First-principles data

| crystal | space group | theory | result |
|---|---|---|---|
| MnSb2O6 | P-31m | r2SCAN with spin–orbit coupling | anisotropy constant K -0.15 MJ/m³; E$_{MCA}$ -0.11 meV per magnetic atom |
| CaCu6Ge2 | P4/mmm | DFT-r2SCAN | hyperbolic window width 0.00 eV; avg. Im ε$_{inter}$ for λ from 800 to 2500 nm 35 |
| C$_{30}$H$_{18}$O$_{6}$ | #2 | r2SCAN+rVV10 | per-atom electron population of the occupied C(2p) states 2.7; centroid of the occupied C 2p PDOS (E$_{VBM}$ = 0) -5.39 eV; per-atom electron population of the occupied H(1s) states 0.7; centroid of the occupied H 1s PDOS (E$_{VBM}$ = 0) -7.15 eV; per-atom electron population of the occupied O(2p) states 4.1; centroid of the occupied O 2p PDOS (E$_{VBM}$ = 0) -6.09 eV |
| Co(SO$_{4}$)$_{2}$ | #1 | r2SCAN+U shifted to the HSE06 gap | refractive index n (λ → ∞) 2.33; high-frequency dielectric constant 5.45; n(589 nm) 2.26; birefringence Δn at long wavelengths 0.539; optical anisotropy Δn (589 nm) 0.990; energy at which direct absorption first reaches 1 per micrometre 1.14 eV |
| Er$_{2}$Mg$_{3}$Ru | #123 | DFT-r2SCAN | volume per atom 23 Å^3/atom |
| ZrNi4Zn8 | I4/mmm | DFT-r2SCAN | ω$_{p}$ 3.88 eV; √⟨v_F²⟩ 3.75 ×10⁵ m/s; product of resistivity and mean free path 13.4 ×10⁻¹⁶ Ω m²; minimum plasma energy ħω_p 3.45 eV; max. plasma freq. 4.07 eV; ρ × λ (best axis) 12.5 ×10⁻¹⁶ Ω m² |
| Mn2Au3Al3 | P63/mcm | DFT-r2SCAN | D(E$_{F}$) with spin-orbit interaction 0.29 per eV per atom |
| CsNiCuH$_{6}$ | #149 | r2SCAN shifted to the HSE06 gap | RI at 589 nm (polarization ⊥ c) 4.14; index of refraction along c at a wavelength of 589 nm 2.03 |
| SrPd2PtAs | P4/nmm | DFT-r2SCAN | 400–700 nm absorption cross section per volume of a sphere in water in the small-particle limit 18 μm²/μm³; 700–1350 nm absorption cross section per volume of a sphere in water in the small-particle limit 6.3 μm²/μm³ |
| Sc8NiIn3 | P63mc | DFT-r2SCAN | Sc 3d PDOS at E$_{F}$ (states/eV/Sc atom) 0.62; Ni 3d PDOS at E$_{F}$ (states/eV/Ni atom) 0.27; In 5s PDOS at E$_{F}$ (states/eV/In atom) 0.006; In 5p PDOS at E$_{F}$ (states/eV/In atom) 0.15 |
| BaNiS$_{2}$ | #129 | DFT-r2SCAN | mean atoms-in-molecules (AIM) charge on Ba 1.48 e; mean atoms-in-molecules (AIM) charge on Ni 0.68 e; mean atoms-in-molecules (AIM) charge on S -1.08 e |
| Na$_{4}$LiCl$_{5}$ | #12 | r2SCAN with spin–orbit coupling | depth of the split-off band below the valence-band maximum 0.12 eV; hole-band spin splitting 0.00 meV; α (VB spin splitting) 0.00 eV Å; spin splitting Δ$_{CB}$ 0.00 meV; spin-splitting parameter α of the conduction band 0.00 eV Å |
| TaRhPd | #107 | DFT-r2SCAN | principal EFG component V$_{zz}$ at the Ta site 4.83 ×10²¹ V/m²; Ta quadrupolar asymmetry parameter η$_{Q}$ 0.00; magnitude of C$_{Q}$(Ta) 370 MHz; highest NQR transition frequency for Ta 79.3 MHz; principal EFG component V$_{zz}$ at the Rh site -14.8 ×10²¹ V/m²; Rh quadrupolar asymmetry parameter η$_{Q}$ 0.00 |
| Tl2CuI2Cl2 | I4/mmm | DFT-HSE06 | calculated smallest valence-to-conduction band separation at the same k-point 0.61 eV |
| C16H16ClMnN2O3 | P21 | r2SCAN+rVV10 | calculated smallest valence-to-conduction band separation at the same k-point 1.71 eV |
| V$_{2}$P | #62 | DFT-r2SCAN | V 3d PDOS at E$_{F}$ (states/eV/V atom) 0.89; P 3p PDOS at E$_{F}$ (states/eV/P atom) 0.064 |